SevenNet-l3i5+D3(BJ) (machine-learned potential) gives a two-dimensional structure of In6Se5S [Cm, #8] (1L) a formation energy per atom of -0.45 eV/atom.
PBE+D3 predicts that Sr2H3NO6 [P-62m, #189] has a formation energy per atom of -1.72 eV/atom.
SevenNet-0 (machine-learned potential) gives TaMoN2 [P-3m1] a formation energy per atom of -0.68 eV/atom.
PBE+D3(BJ) gives a two-dimensional structure of hafnium(IV) sulfide (HfS2) [P6_3/mmc, #194] (1L) a formation energy per atom of -1.40 eV/atom.
SCAN predicts that ordered AgAl0.5In0.5W2O8 [P2, #3] (remark: doubtful: it includes the strain energy of another functional's geometry) has a formation energy per atom of -2.10 eV/atom.
PBEsol gives CaMn2Se4 [Fd-3m] (remark: not the ground state) a formation energy per atom of -0.66 eV/atom.
r²SCAN+D3(BJ) gives ordered Mg0.5Zn0.5I2 [P2/m, #10] a formation energy per atom of -1.14 eV/atom.
PBEsol gives In2GaN3 (indium gallium nitride) [P3m1, #156] a formation energy per atom of -0.16 eV/atom.
PBEsol gives TiSnSe [P3m1] a formation energy per atom of -0.61 eV/atom.
rSCAN predicts that a sheet of BaBi2O4 (remark: doubtful: it includes the strain energy of another functional's geometry) has a formation energy per atom of -1.83 eV/atom.
LDA gives HfTiN2 [C2/m] a formation energy per atom of -2.17 eV/atom.
optB86b-vdW gives TaWS3Te [P3m1, #156] (remark: doubtful: it includes the strain energy of another functional's geometry) a formation energy per atom of -0.85 eV/atom.
PBE+D3(BJ) gives aluminium trichloride (AlCl3) [C2/m, #12] a formation energy per atom of -1.65 eV/atom. In experiments on it, the formation enthalpy is -706 kJ/mol (298 K).
optB88-vdW gives Cs2TiBrCl5 [I4mm] a formation energy per atom of -2.16 eV/atom.
PBE+D3(BJ) gives WVS2Te2 [P-6m2, #187] a formation energy per atom of -0.54 eV/atom.
PBE gives magnesium carbonate (MgCO3) [Pnma, #62] a formation energy per atom of -2.04 eV/atom. As measured, MgCO3 (magnesite, R-3c) has a formation enthalpy of -1095.8 kJ/mol (298.15 K).